ωB97M-V/SMD//B3LYP-D4 run on aqueous reaction of the HF2⁻ ion with SnF3-NHSn(OH)3 (a model cluster for the oxidised surface of tin nitride) that breaks the Sn–N bond, 3 additional explicit waters, etchant concentration 1 mol/L, via initial coordination of the entering group to the metal (remark: this method missed its lab check; the change with temperature is unreliable; the metal has fewer neighbors than in many solids, so may react far more easily than its film; the metal may hold too few waters; ωB97M-V's barriers on metals are below measured ones; forms with a further bridge, which can be much lower, were left out) finished: Gibbs free energy barrier at 80 °C (largest rise from the reactants or any preceding minimum) = 109.5 kJ mol⁻¹, log10 of the per-bond transition state theory rate in s⁻¹ at 80 °C in 1 M etchant = -3.3
ωB97M-V//ωB97X-D3(BJ) run on gas-phase dissociation AlMe3(PH3)⁻ → AlMe2(PH3)⁻ (as loosely held pieces) + CH3 (remark: not checked against measurements; the ion is at best metastable; a dipole-bound anion wouldn't show in this basis) finished: ΔE of dissociation at 0 K = 2.71 eV
HSE06 on r2SCAN geometries run on a-InGaZnO4 (cooling rate 3 K/ps), Ga atom (bonded to 5 O at 1.88 to 2.04 Å), defect-free quenched configuration #6 (remark: such values missed their lab check; a learned potential made the glass; the sign means little, as η is near 1) finished: ⁷¹Ga quadrupolar coupling constant C_Q = 13.5 MHz
r²SCAN run on wurtzite AlN in P63mc, Hf on Al's site next to a vacancy of N, net spin 2 μB at charge 0 and 1 μB at charge -1 (remark: such energies were too low in their lab check) finished: vertical emission energy for radiative capture of an electron by the defect in charge state 0 = 0.49 eV, E_opt (vertical), electron photoionization to the conduction band from charge -1 = 1.84 eV, vertical emission energy for radiative hole capture at charge state -1 = 3.07 eV, vertical photoionization energy for hole emission from charge state 0 = 4.42 eV